Calculated properties

According to r2SCAN+rVV10, bis(cyclopentadienyl)dimethylhafnium adsorbed on a full inhibitor layer of aniline (bound by aniline → C6H6N* + ½ H2; 2.0 per nm²) on bare W(110) surface (simulation cell cross-section 1.48 nm²) has a shortest adsorbate–surface C–W distance (C of the adsorbate, W of the surface) of 2.70 Å, a z(Hf, precursor) − z(top heavy atom, undisturbed layer) of 2.5 Å and a Bader charge of the adsorbate of -0.08 e.